DFT results

vdW-DF-cx gives PdGeO2 (R-3m) ((0001) biaxial strain, ε = -2.4%) a density of states within about 0.2 eV of the Fermi level of 0.676 states/eV per atom and a mean Fermi velocity of 2.206 10⁵ m/s.